| formula | space group | method | remark | total energy minus that of the Cm configuration in which 58% of pairs are unlike [meV/atom] |
|---|---|---|---|---|
| ordered NbSe$_{0.75}$S$_{1.25}$ | P3m1, No. 156 | HSE06+D3(BJ) | doubtful: it includes the strain energy of another functional's geometry | 1.832 |